Computed values

Formula; Case; Theory; Remark; Thermodynamic transition level ε(+1/0) relative to the 4H-SiC valence band maximum [eV]
C_Si defect near the polar-face SiO2/4H-SiC interface; 3.8 Å into the 4H-SiC from interface 2, the C face, (000-1), of 4H-SiC against SiO2; TASK; "one site in one model; one charge is only metastable; its depth differs with its charge; the same calculation in HSE06 missed its lab check"; -0.44